Simulation summary

r2SCAN+rVV10 run on monoclinic Tl₃HoSc₂Te₆ in C2/m, monoclinic (remark: 4f levels left out) finished: theoretical VBM–CBM gap = 0.35 eV
r2SCAN meta-GGA run on tetragonal Ti₂SiSb₃ in P-4m2, tetragonal finished: theoretical VBM–CBM gap = 0.00 eV
HSE06 hybrid DFT run on trigonal CsYCdCl₆ in P312, trigonal finished: theoretical VBM–CBM gap = 5.67 eV
HSE06 hybrid DFT run on Mn5Se8 in P-3m1 finished: theoretical VBM–CBM gap = 0.00 eV
HSE06 hybrid DFT run on C12H12FNO3 in P-1 finished: theoretical VBM–CBM gap = 3.21 eV
HSE06 hybrid DFT run on tetragonal NpOBr in P4/nmm, tetragonal finished: theoretical VBM–CBM gap = 2.66 eV
r2SCAN+rVV10 run on orthorhombic Fr₂P₂S₆ in Immm, orthorhombic finished: theoretical VBM–CBM gap = 2.19 eV
r2SCAN+rVV10 run on orthorhombic Sr₅Al₂Sb₆ in Pnma, orthorhombic finished: theoretical VBM–CBM gap = 1.07 eV